First-principles data

When the reaction SiMe3(NMe2) → SiMe3* + NMe2* (opening one of the surface's Si-O bonds; SiMe3(NMe2) = (dimethylamino)trimethylsilane) on α-cristobalite SiO₂(101) with a surface OCH₃ density of 4.9 nm⁻² (1.63 nm² cell) is calculated with ωB97M-V//r2SCAN+rVV10 (remark: r2SCAN+rVV10 missed its lab check on barriers; a lower path may exist; a lower, reacted state exists), the activation energy Ea referenced to the adsorbed state is 2.92 eV.
When the reaction GaCl2* → GaCl* + Cl* (decomposition of an adsorbed fragment; the group's Cl moves to a surface Si atom that is three or more bonds from its site, and its Ga atom bonds to a surface Si atom that is two bonds from its site) at the two atoms of one dimer (Si-GaCl2 and Si-Cl) on otherwise clean Si(001)-2×1 (2.36 nm² cell) is calculated with RPBE//r2SCAN+rVV10 (remark: r2SCAN+rVV10 missed its lab check on barriers; a lower path may exist; a state with two lone dangling bonds may have a lower, spin-polarized form; the reference surface isn't in its lowest form), the activation barrier relative to an intermediate is 0.05 eV and the reverse reaction barrier is 0.56 eV.
We ran optB88-vdW//r2SCAN+rVV10 on the reaction WCl5 → WCl5* (in which the surface's Si-N bond parts) on a-Si₃N₄ with an areal density of 4.3 per nm² for NH₂ and 4.3 per nm² for NH (1.16 nm² cell) (remark: r2SCAN+rVV10 missed its lab check on barriers; includes a surface proton's move; its edge-sharing tetrahedra may be unusually reactive; one patch of a glass that a learned potential made; the slab has a lower form) and found that its activation energy Ea referenced to the adsorbed state is 1.14 eV.
We ran ωB97M-V//r2SCAN+rVV10 on the reaction SiHCl3(g) → SiHCl2* + Cl* (dissociative adsorption) at the two atoms of one dimer (bare Si and bare Si) on H-passivated Si(001)-2×1, except at the reaction site, with a single subsurface Ge atom just below that site (2.36 nm² cell) (remark: r2SCAN+rVV10 missed its lab check on barriers) and found that its Ea (relative to the adsorbed state) is 0.19 eV, its ΔETS with reactants at infinite separation as reference is -0.26 eV, its reverse reaction barrier is 2.30 eV and its Ea,overall (largest energy increase from any state to a later one) is 0.19 eV.